Compound; System; Method; Remark; Reaction energy (electronic) [eV]; ΔG_rxn (200 °C, each gas at 1 bar) [eV]; ΔG_rxn (300 °C, each gas at 1 bar) [eV]; ΔG_rxn (400 °C, each gas at 1 bar) [eV]
the reaction Rh(CH2CHCH2)(CO)2(g) + 1/2 NH3(g) → Rh(s) + 5/6 CH3CHCH2(g) + 1/2 HCN(g) + 2 CO(g) + 1/2 H2(g); -; rev-vdW-DF2; this method missed its lab check, putting depositions too far uphill; 1.79; 0.02; -0.31; -0.63
reaction MoO2(acac)2(g) + 2 N2H4(g) → Mo(s) + 4 HCN(g) + 6 CO(g) + 9 H2(g); acac: acetylacetonate; RPBE//rev-vdW-DF2; this method missed its lab check, putting depositions too far uphill; 12.82; -0.57; -2.83; -5.10
reaction TiCl4(g) + 7/3 Al(CH3)3(g) + 7/2 H2(g) → TiAl(s) + 4/3 AlCl3(g) + 7 CH4(g); -; rev-vdW-DF2; this method missed its lab check, putting depositions too far uphill; -4.72; -4.39; -4.44; -4.46
reaction Ru(EtCp)2(g) + Al(C2H5)3(g) → RuAl(s) + 2 cyclo[C(CHCH3)CHCHCHCH](g) + 3/2 C2H4(g) + 3/2 C2H6(g) + H2(g); -; RPBE//rev-vdW-DF2; this method missed its lab check, putting depositions too far uphill; 0.72; -2.42; -2.99; -3.56
reaction 8 AlH3(N(CH3)3)(g) + TaBr5(g) → Al3Ta(s) + 5 AlH2Br(g) + 8 N(CH3)3(g) + 7 H2(g); -; r2SCAN+rVV10//rev-vdW-DF2; this method missed its lab check, putting depositions too far uphill; 2.44; -5.26; -6.72; -8.17
reaction Ir(EtCp)(cod)(g) + 81/2 O3(g) → Ir(s) + 15 CO2(g) + 81/2 O2(g) + 21/2 H2O(g); cod: 1,5-cyclooctadiene; r2SCAN+rVV10//rev-vdW-DF2; this method missed its lab check, putting depositions too far uphill; -156.11; -172.70; -176.30; -179.80
the reaction NiCp(NO)(g) + 4 Al(CH3)3(g) → NiAl3(s) + AlCp(g) + HCN(g) + CO(g) + 5/2 H2(g) + 10 CH3(g); -; r2SCAN+rVV10//rev-vdW-DF2; this method missed its lab check, putting depositions too far uphill; 17.12; 9.36; 8.03; 6.70
reaction Ru(acac)2(CO)2(g) + 3 N2H4(g) → Ru(s) + 6 HCN(g) + 6 CO(g) + 10 H2(g); acac: acetylacetonate; optB88-vdW//rev-vdW-DF2; this method missed its lab check, putting depositions too far uphill; 14.94; -0.24; -2.79; -5.35
reaction TaCp(CO)4(g) + 5/2 SiH2Cl2(g) → TaSi2(s) + 1/2 SiCl2(g) + 5/2 C2H2(g) + 4 CO(g) + 1/2 H2(g) + 4 HCl(g); -; r2SCAN+rVV10//rev-vdW-DF2; this method missed its lab check, putting depositions too far uphill; 12.13; 6.12; 4.99; 3.85
reaction 3 Al(CH3CH(CH2)CH3)3(g) + Cu(P(CH3)3)Cp(g) → CuAl2(s) + Al(CH3CH(CH2)CH3)2Cp(g) + 7 CH3C(CH2)CH3(g) + P(CH3)3(g) + 7/2 H2(g); -; optB88-vdW//rev-vdW-DF2; this method missed its lab check, putting depositions too far uphill; 3.95; -2.98; -4.21; -5.44
the reaction TiBr4(g) + 1/2 H2(g) + NH3(g) → TiN(s) + 4 HBr(g); -; RPBE//rev-vdW-DF2; this method missed its lab check, putting depositions too far uphill; 2.53; 1.36; 1.18; 1.01
reaction Sc(acac)3(g) + 3 [Al(N(CH3)2)3]2(g) → Al3Sc(s) + 3 Al(N(CH3)2)2(acac)(g) + 12 CH3NCH2(g) + 6 H2(g); acac: acetylacetonate; r2SCAN+rVV10//rev-vdW-DF2; this method missed its lab check, putting depositions too far uphill; 23.73; 8.44; 5.74; 3.04
reaction 3 Rh(C2H4)2Cp(g) + 4 SiH4(g) → Rh3Si4(s) + 3 CpH(g) + 6 C2H4(g) + 13/2 H2(g); -; rev-vdW-DF2; this method missed its lab check, putting depositions too far uphill; -4.71; -10.43; -11.55; -12.67
reaction 3 Mo(PF3)6(g) + 2 SiH2I2(g) → Mo3Si(s) + SiI4(g) + 18 PF3(g) + 2 H2(g); -; RPBE//rev-vdW-DF2; this method missed its lab check, putting depositions too far uphill; 4.42; -9.11; -11.64; -14.13
the reaction 3 Ir(Me-amd)(CO)2(g) + 5 SiH4(g) → Ir3Si5(s) + 3 CH3CHNCH3(g) + 3 HCN(g) + 6 CO(g) + 23/2 H2(g); Me-amd: N,N'-dimethylacetamidinate; rev-vdW-DF2; this method missed its lab check, putting depositions too far uphill; 3.44; -7.22; -9.14; -11.09
the reaction TiCl4(g) + 4/3 Si3H8(g) → TiSi2(s) + 2 SiCl2(g) + 16/3 H2(g); -; r2SCAN+rVV10//rev-vdW-DF2; this method missed its lab check, putting depositions too far uphill; 2.93; -0.01; -0.55; -1.10